Simulation summary

compound  system  method  remark  a$_{iso}$(²⁷Al) [MHz]  ²⁷Al anisotropic hyperfine constant b (A∥ = a + 2b) [MHz]
aluminum nitride  As substituting for N, charge +2, spin 1, about Cs symmetry, nucleus: Al with 3 N at 1.83 to 1.85 Å and 1 As at 2.37 Å, 2.37 Å from the atom with the most spin, mean of 2 alike  DFT-HSE06  the isotropic part lacks core polarization  -9.14  5.20
α-aluminum oxide  Cu interstitial, charge +2, spin 1/2, about Ci symmetry, nucleus: Al with 6 O at 1.82 to 2.07 Å, 3.7 Å from the atom with the most spin, mean of 4 alike  DD-PBE0 on HSE06 geometries  the isotropic part lacks core polarization  1.72  0.69